| formula | space group | system | method | remark | result | measured |
|---|---|---|---|---|---|---|
| Ga2Na2OSe3 | C2, monoclinic | - | MACE-MPA-0+D3(BJ) (machine-learned potential) | - | formation energy -1.15 eV/atom | - |
| Ba-Cu-Au compound Ba4Cu3Au | P-6m2, hexagonal | - | hybrid DFT (HSE06) | - | formation energy -0.23 eV/atom | - |
| ScAgSe2 | R3m | - | DFT-LDA | - | theoretical band gap 0.52 eV | - |
| Ag4TeSe5 | I4/m | - | SevenNet-l3i5 (machine-learned potential) | - | lowest optical phonon at the zone centre (negative if imaginary) 37.11 cm⁻¹ | - |
| Ag-Al compound AgAl5 | P-1, triclinic | - | SevenNet-l3i5 (machine-learned potential) | - | lowest optical phonon at the zone centre (negative if imaginary) 42.15 cm⁻¹ | - |
| MgCdS2 | R3m | +1% uniaxial strain along [0001], other dimensions held | B1WC | - | theoretical smallest direct gap 2.808 eV | - |
| BaAsF | Cmcm | +2% biaxial strain in the (001) plane | hybrid DFT (HSE06) | - | energy relative to the unstrained cell 5.789 meV/atom; mean in-plane stress, positive in tension 1.806 GPa | - |
| GaAlAs2 | P3m1 | - | PBEsol+D3(BJ) | - | theoretical band gap 0.65 eV | - |
| OsHBr6 | C2/m, monoclinic | at 2 gigapascals | B1WC | - | magnetic moment 0.00 μB/atom | - |
| Zn5Mg2STe6 | R3m, rhombohedral | constrained to the Cd2Zn5STe6 lattice | hybrid DFT (HSE06) | - | theoretical smallest direct gap 1.676 eV | - |
| Ga3PAsN | Imm2 | - | DFT (PBEsol) | - | volume 17.6 Å³/atom | - |
| Fe-Ru-Ga compound FeRu3Ga12 | Amm2, orthorhombic | (001) in-plane biaxial strain of +1.2% | DFT (r2SCAN) | - | theoretical band gap 0.60 eV | - |
| quartz-type germania | - | (0001) in-plane biaxial strain of -1.5% | rigid-ion Morse (force field) | - | energy relative to the unstrained cell 0.939 meV/atom; mean in-plane stress, positive in tension -0.622 GPa | - |
| Cd5S4Se | I-4, tetragonal | - | DFT (PBEsol) | - | volume 25.3 Å³/atom | - |
| CaRhP (calcium rhodium phosphide) | P-6m2, hexagonal | - | DFT (PBEsol) | without LO-TO splitting | highest zone-center phonon 382 cm-1 | - |
| Cu7Si (copper silicide) | Fm-3m, cubic | - | DFT-LDA | without LO-TO splitting | highest zone-center phonon 328 cm-1 | - |
| Ti-Ir-Pt compound Ti3Ir2Pt | P4/mmm, tetragonal | biaxially strained by +2.4% in the (001) plane, cell otherwise fixed | hybrid DFT (HSE06) | doubtful: the k-mesh, or the interpolation on it, may be too coarse | lowest optical phonon at the zone centre (negative if imaginary) -28.07 cm⁻¹ | - |
| CaBa3P4As4 | Cm, monoclinic | - | DFT (r2SCAN) | doubtful: it relaxed to a cell whose proportions differ from the given one's by over 8% | formation energy -0.86 eV/atom | - |
| zinc indium selenide (ZnIn2Se4) | P-42m, tetragonal | (001) in-plane biaxial strain of +2% | evGW0@PBEsol | - | theoretical band gap 1.69 eV | unstrained ZnIn2Se4 (defect chalcopyrite, I-4): band gap 1.82 eV (photoelectric) |
| Sr3SiO5 | P-43m | on the lattice of Ba3SiO5 | evGW0@r²SCAN | - | theoretical band gap 4.75 eV | - |
| VZrTa2Ge2 (vanadium zirconium tantalum germanide) | I4mm, tetragonal | - | r²SCAN-L | - | density of states within about 0.2 eV of the Fermi level 0.500 states/eV per atom | - |
| Zn6S5Te | Cm, monoclinic | - | Stillinger-Weber (force field) | without LO-TO splitting | highest zone-center phonon 456 cm-1 | - |
| TiSnS4 (titanium tin sulfide) | P3m1, trigonal | (0001) in-plane biaxial strain of -2% | PET-OMat-S+D3(BJ) (machine-learned potential) | - | lowest optical phonon at the zone centre (negative if imaginary) 19.08 cm⁻¹ | - |
| Zn4OTe3 | P-43m | +3% biaxial strain in the (001) plane | optB88-vdW | doubtful | density of states within about 0.2 eV of the Fermi level 0.245 states/eV per atom | - |